Simulation summary

TASK run on Si vacancy with added 2 H near the interface of SiO2 on the polar faces of 4H-SiC, 4H-SiC(0001) Si-face/SiO2, interface no. 1, 0.7 Å on the semiconductor side (remark: one site in one model; shallow levels aren't counted; a broken-symmetry spin state) finished: stable charge state at the VBM of 4H-SiC = 0.00 e, stable charge q for a Fermi energy at the 4H-SiC conduction-band edge = -2 e